DFT results

ZrSeTe in P3m1, neutral Se interstitial (Se(i)), 27-atom cell, from the pure elements by rSCAN (remark: doubtful: it includes the strain energy of another functional's geometry) => formation energy E_f 2.59 eV
In3GaAl2As6 in P3m1, neutral Al vacancy (site 2 of 2), 36-atom cell, from the pure elements by DFT-r2SCAN (remark: doubtful) => formation energy E_f 3.71 eV
SnSiO4 in P-421m, (100) surface, 6.8 Å film by HSE06+D3(BJ)-ATM => computed direct gap Eg,dir 3.752 eV
Y2Sc3AlN6 in P3m1, neutral Y vacancy (V(Y)) (site 2 of 2), 36-atom cell by DFT (LDA) => average outward relaxation of the first-neighbor shell around the defect 0.158 angstrom, maximum displacement of a host atom from its unrelaxed position 0.160 angstrom
GaAl3As3Sb in Cm, (0 1 0)-oriented surface, 8.1 Å film by DFT (LDA) => nearest-neighbor distance averaged over all atoms 2.448 angstrom, film thickness (nucleus to nucleus) 7.005 angstrom, min. internuclear distance 2.402 angstrom
Ru2Fe4CoNi5 in I4mm by DFT-r2SCAN (remark: doubtful: it includes the strain energy of another functional's geometry) => E_form 0.01 eV atom⁻¹
ordered CdSe0.5Te0.5 in P3m1 by revPBE => atomic volume 34.6 Å3/atom
In4AlP3Sb2 in R3m, (0 1 0)-oriented surface, 4.3 Å film by DFT-PBE => ionisation energy 5.11 eV
rock-salt zirconium mononitride in Fm-3m, (1 1 0)-oriented surface, 9.8 Å film by DFT-PBE => E_surf 2.51 J/m²
ordered Fe2As0.5P0.5 in P4mm by DFT-PBE (remark: not the ground state) => DOS within ~0.4 eV of EF 0.967 states/eV per atom, degree of spin polarisation around EF -55.79 %, maximum spin magnetic moment on a single atom 2.365 Bohr magnetons
MgHg3ZnTe5 in Imm2 by PET-OMat-S (machine-learned potential) (remark: without LO-TO splitting) => top zone-centre optical mode 257 1/cm
potassium bisulfide in P2_1/m, (1 1 0)-oriented surface, 9.5 Å film by DFT-r2SCAN => EA 0.94 eV
MgCd2ZnS4 in P3m1 by HSE06@PBE => computed direct gap Eg,dir 2.562 eV
L12 MnPt3 in Pm-3m, (1 1 1)-oriented surface, 6.7 Å film by MACE-MPA-0 (machine-learned potential) => E_surf 1.64 J/m²
Mg2GaAl3O8 in R-3m by DFT-PBE (remark: doubtful) => hole effective mass (harmonic mean over directions) 2.340 mₑ
ordered Hf0.5Zr0.5O2 in P2_1/m, (0 1 0)-oriented surface, 3.6 Å film by DFT-PBE => EA 2.25 eV
RhGe in Pnma by DFT-PBE => DOS within ~0.2 eV of EF 0.486 states/eV per atom
Sn2SeTe in R-3m, (11-20) surface, 4.3 Å film by DFT-PBEsol => computed energy band gap 1.02 eV
BaSrRu2O6 in Amm2, O-site Cl (Cl(O)) (site 2 of 4), 1 in 18 by MACE-MPA-0 (machine-learned potential) => substitution energy 1.80 eV
gamma-trisilicon tetranitride, Si-site B (B(Si)) (4-fold site), 1 in 12 by DFT-PBE => substitution energy 3.29 eV
Ga4SeS3 in P1, Zn substituting for Ga (site 2 of 4), 1 in 16 by MACE-MPA-0+D3(BJ) (machine-learned potential) => substitution energy 0.45 eV
ordered GaP0.5As0.5 in R3m, (11-20)-oriented surface, 3.9 Å film by DFT-r2SCAN => computed energy band gap 1.94 eV [experiment: bulk GaP0.5As0.5 (alloy, F-43m): band gap 2.05 eV]
KInTe2 in I4/mcm, (1 0 1)-oriented surface, 11.1 Å film by DFT-PBE (remark: doubtful: it includes the strain energy of another functional's geometry) => E_surf 0.32 J/m²
RhAuPb4 in I422, (100) surface, 10.4 Å film by DFT-PBEsol => E_surf 0.53 J/m²
sodium chromium oxide in C2/m by DFT-PBE => maximum spin magnetic moment on a single atom 2.932 Bohr magnetons
HfSSe in P2_1/m, sheet, 1 layer by optB88-vdW => EA 5.22 eV
MoMn in Cmmm by DFT-PBEsol => atomic volume 13.2 Å3/atom
Ag3InBi2O6 in C2/m by DFT-PBE => CBM effective mass 0.50 mₑ
TiTaSi4 in Amm2, (0 1 0)-oriented surface, 7.1 Å film by DFT-r2SCAN => DOS within ~0.2 eV of EF 0.405 states/eV per atom
matlockite PbFCl, neutral Pb vacancy (V(Pb)), 24-atom cell by DFT (LDA) (remark: doubtful) => computed energy of the lowest unoccupied state relative to the highest occupied state 0.408 eV
Ga3P2As in P3m1, neutral Ga vacancy (V(Ga)) (next to 4 P), 24-atom cell by DFT-r2SCAN (remark: doubtful: the moment doesn't fit the electron count, so bands are partly filled on this k-mesh) => net spin magnetisation per cell 1.292 Bohr magnetons, maximum spin magnetic moment on a single atom 0.190 Bohr magnetons
IrCoSi2 in P2_1 by PET-OMat-S (machine-learned potential) => bulk modulus B 234 GPa